{"compound": "pristine p(2×2)-reconstructed Ge(100) with buckled dimers", "system": "surface Ge atom (bonded to 3 Ge, and to O of the adsorbate; 0.7 Å below the adsorbate-free surface's top heavy atom) beside intact adsorbed EtOH, surface concentration Γ = 0.78 nm⁻²", "method": "r²SCAN on r²SCAN+rVV10 geometries", "ground-state Bader charge of Ge [e]": 0.26, "Bader charge on core-ionised Ge, counting the hole's positive charge [e]": 0.07}
{"compound": "Ge interstitial in a-Al2O3", "system": "q = +4, average of the lowest-energy sites of the cells", "method": "r2SCAN", "remark": "a learned potential made the glass", "Bader effective charge of Ge, positive for electron loss [e]": 2.51, "net spin moment [Bohr magnetons]": 0}
{"compound": "RuAl", "space_group": "Pm-3m", "system": "Ge diffusion via vacancies, substitutional on the Al site, paired with V_Al", "method": "r2SCAN", "remark": "a structure wasn't relaxed in its final electronic state", "Q_B(Ge, TS) from Bader charge analysis [e]": 0.23, "magnetic moment of Ge at the transition state [Bohr magnetons]": 0.0, "saddle-point relaxation volume [Å³]": 1.4, "shortest Ge–Ru separation in the transition-state geometry [angstrom]": 2.54, "shortest Ge–Al separation in the transition-state geometry [angstrom]": 2.99}
{"compound": "InP", "space_group": "F-43m", "system": "Ge on In's site at the intrinsic stacking fault on (111), charge +1", "method": "r²SCAN (VASP)", "Bader charge of Ge at the site nearest the fault plane [e]": 0.7, "distance from Ge on the site closest to the fault plane to its nearest P neighbor [angstrom]": 2.385, "distance of the Ge atom from its nominal position when occupying the site nearest the fault plane [angstrom]": 0.01, "net atomic charge of Ge from Bader analysis, far from the fault [e]": 0.7, "shortest nearest-neighbour distance d(Ge–P) at a site remote from the fault [angstrom]": 2.382, "off-center displacement of Ge far from the fault [angstrom]": 0.00}
{"compound": "H/Si0.5Ge0.5(100)-(2×1) with two H per dimer, one on each atom", "system": "surface Ge atom (bonded to H and 3 Si; level with the surface's top heavy atom)", "method": "r²SCAN on r²SCAN+rVV10 geometries", "remark": "one random arrangement of the alloy", "ground-state Bader charge of Ge [e]": 0.02, "Bader charge on core-ionised Ge, counting the hole's positive charge [e]": -0.60}
{"compound": "wurtzite AlN", "space_group": "P63mc", "system": "Ge on Al's site next to interstitial N, charge -2, atom: Ge with 4 N at 1.76 to 1.91 Å, part of the defect", "method": "r2SCAN", "ground-state Bader charge of Ge [e]": 1.95}
{"compound": "tetragonal GeO2", "system": "Ta_{Ge} center, charge +1, atom: Ge with 6 O at 1.85 to 1.91 Å, 2.9 Å from the defect", "method": "r2SCAN", "ground-state Bader charge of Ge [e]": 2.59, "Δq_Bader(Ge) relative to the pristine bulk [e]": 0.01}
{"compound": "clean α-Al2O3(0001)", "system": "Ge atom (in Cl3Ge; bonded to 3 Cl, and to O of the surface) of reacted GeCl4 (split into Cl3Ge (on Al and O) and Cl (on Al)), surface concentration Γ = 0.73 nm⁻²", "method": "r²SCAN on r²SCAN+rVV10 geometries", "remark": "other products may be lower", "ground-state Bader charge of Ge [e]": 2.07}
{"compound": "clean Ir(111)", "system": "Ge atom (in GeH; bonded to H, and to 3 Ir of the surface) of reacted GeH4 (split into GeH (on Ir) and 3 × H (on Ir)), surface concentration Γ = 0.98 nm⁻²", "method": "r²SCAN on r²SCAN+rVV10 geometries", "remark": "other products may be lower", "ground-state Bader charge of Ge [e]": 0.83, "Bader charge on core-ionised Ge, counting the hole's positive charge [e]": 0.53, "Bader electrons gained by the adsorbate upon core-hole creation (overestimates the charge transfer)": 1.22}
{"compound": "pristine NiSi(010) in the Pnma setting with b as the smallest lattice parameter", "system": "Ge atom (in GeH3; bonded to 3 H, and to Si and 2 Ni of the surface) of reacted GeH4 (split into GeH3 (on Ni and Si) and H (on Si)), surface concentration Γ = 0.89 nm⁻²", "method": "r²SCAN on r²SCAN+rVV10 geometries", "remark": "the thin slab distorts; the surface is metastable, as it has a lower form; other products may be lower", "ground-state Bader charge of Ge [e]": 0.63, "Bader charge on core-ionised Ge, counting the hole's positive charge [e]": 0.37, "Bader electrons gained by the adsorbate upon core-hole creation (overestimates the charge transfer)": 0.98}
{"compound": "alpha-quartz SiO2", "space_group": "P3221", "system": "nearest-neighbor Ge_{Si}–H_{i} pair, charge -1, atom: Ge with 3 O at 1.86 to 1.89 Å, part of the defect", "method": "r2SCAN", "ground-state Bader charge of Ge [e]": 1.35}
{"compound": "gaseous germane (GeH4)", "system": "Ge atom (bonded to 4 H), isolated-molecule calculation", "method": "r²SCAN on r²SCAN+rVV10 geometries", "ground-state Bader charge of Ge [e]": 1.25, "Bader charge on core-ionised Ge, counting the hole's positive charge [e]": 1.31}
{"compound": "GaAs", "space_group": "F-43m", "system": "Ga-site Ge at the (111) ESF, defect charge of +1", "method": "r²SCAN (VASP)", "Bader charge of Ge at the site nearest the fault plane [e]": 0.5, "distance from Ge on the site closest to the fault plane to its nearest As neighbor [angstrom]": 2.457, "distance of the Ge atom from its nominal position when occupying the site nearest the fault plane [angstrom]": 0.01, "net atomic charge of Ge from Bader analysis, far from the fault [e]": 0.5, "shortest nearest-neighbour distance d(Ge–As) at a site remote from the fault [angstrom]": 2.461, "off-center displacement of Ge far from the fault [angstrom]": 0.00}
{"compound": "MoSi2", "space_group": "I4/mmm", "system": "Si-site Ge at a (110) planar stacking fault (SF), displacement vector 1/4[1-11]", "method": "r2SCAN", "Bader charge of Ge at the site nearest the fault plane [e]": -0.20, "d_min(Ge–X) at the site nearest the fault plane, X = any neighboring atom [angstrom]": 2.595, "net atomic charge of Ge from Bader analysis, far from the fault [e]": -0.20, "nearest-neighbor distance of Ge far from the fault [angstrom]": 2.609, "relaxation volume Ω_rel in the bulk-like region distant from the fault [Å³]": 2.4}
{"compound": "Si", "space_group": "Fd-3m", "system": "(100) cleavage through a layer of substitutional Ge on Si sites, Ge at the cleaved surface after relaxation, Ge areal density 1.69 nm⁻², i.e. 1 per 4 in-plane primitive cells, uncharged cell, interlayer spacing 1.36 Å at the cut", "method": "r2SCAN", "QTAIM atomic charge q(Ge) [e]": -0.02, "minimum Ge-Si distance [angstrom]": 2.453, "Ge height above the topmost host atom [angstrom]": 0.20}
{"compound": "C", "space_group": "Fd-3m", "system": "Ge substituting for C at the (111) coherent twin boundary, defect charge of 0", "method": "r2SCAN", "Bader charge of Ge at the site nearest the fault plane [e]": 1.68, "d_min(Ge–X) at the site nearest the fault plane, X = any neighboring atom [angstrom]": 1.771, "net atomic charge of Ge from Bader analysis, far from the fault [e]": 1.70, "nearest-neighbor distance of Ge far from the fault [angstrom]": 1.767, "relaxation volume Ω_rel in the bulk-like region distant from the fault [Å³]": 11.1}
{"compound": "bare (001) surface of C54-TiSi2", "system": "Ge atom (in GeH3; bonded to 3 H, and to Si and Ti of the surface) of reacted GeH4 (split into GeH3 (on Si and Ti) and H (on Si and Ti)), surface concentration Γ = 0.64 nm⁻²", "method": "r²SCAN on r²SCAN+rVV10 geometries", "remark": "the thin slab distorts; the surface is metastable, as it has a lower form; other products may be lower", "ground-state Bader charge of Ge [e]": 0.63, "Bader charge on core-ionised Ge, counting the hole's positive charge [e]": 0.47, "Bader electrons gained by the adsorbate upon core-hole creation (overestimates the charge transfer)": 0.86}
{"compound": "NiAl", "space_group": "Pm-3m", "system": "substitutional Ge on the Al sublattice at an anti-phase boundary on (112), displacement vector 1/2[11-1]", "method": "r2SCAN", "Bader charge of Ge at the site nearest the fault plane [e]": -0.45, "d_min(Ge–X) at the site nearest the fault plane, X = any neighboring atom [angstrom]": 2.389, "net atomic charge of Ge from Bader analysis, far from the fault [e]": -0.14, "nearest-neighbor distance of Ge far from the fault [angstrom]": 2.455, "relaxation volume Ω_rel in the bulk-like region distant from the fault [Å³]": 0.6}